Simulation summary

Crystal & Case & Functional & Remark & Result \\
\hline
asymmetric 39° (2 1̄ 2)/(3 7̄ 14) interface in a bicrystal of C11b MoSi₂ & - & r2SCAN + Landauer transport & this method missed its lab check on pure metals' clean boundaries; a lower structure may exist; a form of nearly equal energy has another resistance; sensitive to the cell, as the crystal has few channels & area-specific resistance 21.5 fΩ m²; average electron reflection coefficient, incident from the (2 1̄ 2) grain 72.6 %; average electron reflection coefficient, incident from the (3 7̄ 14) grain 74.5 %; area-normalised Landauer conductance, G/A 0.03417 ×10¹⁵ S/m² \\
In adatom on a freestanding 2H-MoTe₂ monolayer & - & r2SCAN+rVV10 & such values missed their lab check & donor level (1+/0) above Ev 0.81 eV; donor level (1+/0) below Ec 0.36 eV; charge-state transition energy E(+1/0) on the absolute vacuum scale -4.27 eV; acceptor level (0/1-) above Ev 1.40 eV; acceptor level (0/1-) below Ec -0.22 eV; charge-state transition energy E(0/-1) on the absolute vacuum scale -3.68 eV \\
a single Ir adatom at a close-packed step of Mo(110) & - & transition-state theory on r2SCAN+rVV10 & this method missed its lab check on barriers; the slab's magnetism may be an artefact; the prefactor is assumed, and may be tenfold off & per-path rate constant for interlayer exchange down the step at 25 °C 0.00056 s⁻¹; per-path rate constant for interlayer exchange down the step at 100 °C 0.67 s⁻¹; per-path rate constant for interlayer exchange down the step at 250 °C 2200 s⁻¹; per-path rate constant for interlayer exchange down the step at 400 °C 190000 s⁻¹ \\
hydroxylated m-HfO₂(1̄11) with terminal and bridging OH coverages of 2.3 and 2.3 nm⁻² & S atom (bonded to 2 H, and to Hf of the surface; donating an H bond to O) of intact adsorbed H2S, surface coverage 0.76 nm⁻² & r2SCAN on r2SCAN+rVV10 geometries & - & atoms-in-molecules (AIM) charge on S in the ground state -0.28 e; net Bader charge of the core-ionized sulfur atom, core-hole charge included -0.19 e; extra electrons in the adsorbate's Bader volumes with the core hole relative to the ground state (overestimate of charge transfer) 0.25 \\
splitting of chemisorbed SiBr₂Cl₂ into adsorbed SiBr₂Cl and a chlorine adatom on Si-terminated C54-type TiSi₂(111) & - & rev-vdW-DF2 & - & Si–Cl distance in the transition state, breaking bond 2.23 angstrom; imaginary frequency of the transition state (magnitude, rigid slab) 70 cm⁻¹; q_Bader(ads) at the TS -0.36 e; zero-point energy correction to the forward activation energy -0.03 eV \\
CH3CH(CH2)CH3 adsorbed on Al/Ni-terminated NiAl(110) & - & r2SCAN+rVV10//rev-vdW-DF2 & the same calculation in rev-vdW-DF2 missed its lab check & E_form using CH₄ gas and H₂ gas as references 2.78 eV \\
bare W(110) surface & reaction ZrCl4 → ZrCl3* + Cl* at a full inhibitor layer of aniline (bound by aniline → C6H6N* + ½ H2; 2.0 per nm²), less one molecule per cell,, lateral cell area: 1.48 nm² & r2SCAN+rVV10 & - & net Bader charge of the reacting Zr atom at the TS 1.75 e; net Bader charge of the reacting Cl atom at the TS -0.67 e \\
gas-phase dissociation Ni(NMe2) → Ni + NMe2 & - & B2GP-PLYP-D3(BJ)//ωB97X-D3(BJ) & not checked against measurements; the double hybrid and the other functionals disagree; spin-contaminated; an electronic state is unsure & bond dissociation energy D_0 1.32 eV \\